Simulation summary

monoclinic Rb4Pd2AsP3 (space group Pm, No. 6) was studied in r²SCAN, where its formation enthalpy equals -0.63 eV per atom.